First-principles data

r2SCAN meta-GGA run on VFe2B4 (space group Immm) finished: width of the hyperbolic energy window = 0.00 eV, chroma in the L*a*b* color space = 3, CIE L* = 77, CIELAB a* = 0.00, yellowness (b*) = 3, lowest plasma energy ħω_p over all polarisations = 2.07 eV
r2SCAN meta-GGA run on TaNb (space group Cmmm) finished: formation energy = 0.00 eV/atom
at 0 K, r2SCAN run on chalcopyrite AgGaSe2 finished: largest component of the clamped Pockels tensor = 4.76 pm/V, maximum ratio of clamped n³r to the dielectric constant in the field direction = 9.70 pm/V, clamped n³r along the optimal direction = 102.9 pm/V
r2SCAN, for the best-conducting or the mean polarisation run on D8m Mo5Si3 (remark: above a zero of ε1 at 0.51 eV that is too damped to count) finished: energy of the lowest-lying plasmon mode for the most conducting or the mean polarization = 22.26 eV
DFT (PBEsol) run on Zr4NiZn (space group I422) finished: electron-phonon resistivity at 300 K = 125.1 uOhm cm
perturbation theory (r2SCAN) run on HgSiN2 (space group Pna21) finished: electronic dielectric constant supplied to AMSET = 6.7
r2SCAN+U with independent particles and r2SCAN+U's gap, where absorption reaches 1 per μm run on La3VO6 (space group Cmc21) finished: optical absorption edge taken at α = 1 μm⁻¹ = 1.65 eV
r2SCAN meta-GGA run on SmTaN2 (space group P63/mmc) finished: density ρ = 11.82 g/cm^3, energy relative to competing phases = 76 meV per atom, total density of states (TDOS) at EF = 0.06 per eV per atom
r2SCAN meta-GGA run on Sr3Sc(BO3)3 (space group R-3) finished: r2SCAN phonon thermal conductivity in the a direction at 300 K from Boltzmann transport theory = 1.78 W/(m K), κL along b at 300 K (r2SCAN, phonon BTE) = 1.78 W/(m K), lattice contribution to the c-axis thermal conductivity at 300 K from Boltzmann transport theory at the r2SCAN level = 2.34 W/(m K), κ-weighted median phonon MFP (r2SCAN, BTE, 300 K) = 13.9 nm, lattice contribution to the thermal conductivity at 300 K (directional average, single isotope per element, r2SCAN + BTE) = 1.98 W/(m K), 4ph scattering rate Γ_4ph normalised by the total rate for heat-carrying modes at 300 K (BTE with r2SCAN force constants) = 9.1 %
r2SCAN+rVV10 run on La2O (space group P4/mmm) finished: calculated band gap = 0.00 eV
Boltzmann equation in PBEsol run on NiAsO3 (space group P21/c), temperature: 300 finished: average fractional linewidth Γ/ω at T = 300 K from the phonon BTE with PBEsol force constants = 3.26 %, fraction of lattice thermal conductivity due to wave-like tunneling at 300 K from the Boltzmann transport equation with PBEsol = 30.16 %
r2SCAN+U+rVV10 run on Ba2CuO2I (space group P21/m) finished: bulk modulus K = 33 GPa
r2SCAN+rVV10 run on Li3YIn4 (space group Im-3m) finished: bulk modulus K = 43 GPa
r2SCAN+rVV10 run on InSb3Se6 (space group P21/m), (30-1) surface (remark: perhaps lowered by a distortion) finished: γ_surf = 0.21 J/m²
Boltzmann equation in r2SCAN run on HfMoN2 (space group Pnma) (remark: without scattering by electrons; metallic, and in good metals electrons carry most of the heat; the lattice part leaves out scattering by electrons, so may be too high) finished: ratio of largest to smallest principal lattice thermal conductivity at 300 K from the phonon Boltzmann equation at the r²SCAN level = 2.31, minimum principal component of κph(300 K) from the BTE at the r²SCAN level = 9.58 W/(m K), isotropic average of the lattice thermal conductivity at 300 K at the r2SCAN level = 13.8 W/(m K)
strained cells' stresses (r2SCAN+rVV10) run on AlSiS (space group R-3m), temperature: 900, bands: hse06, carriers: electrons, doping: 19 finished: P-wave modulus (AMSET input) = 79 GPa